Computed values

DFT-r2SCAN run on an O vacancy with added F near the interface of amorphous SiO2 on amorphous InGaZnO4 (model 2), 5.7 Å into the amorphous SiO2 from interface 2 (remark: one site in one model; not checked against measurements) finished: fluorine binding energy with respect to interstitial F 5.4 Å into amorphous SiO2 (positive = bound), Fermi level at the valence-band maximum of amorphous InGaZnO4 = 3.55 eV, binding energy versus interstitial F 5.4 Å into amorphous SiO2, positive if bound, E_F at the center of the a-InGaZnO4 band gap = 4.31 eV, energy to release F to an interstitial site 5.4 Å into amorphous SiO2, Fermi level at the CBM of amorphous InGaZnO4 = 4.75 eV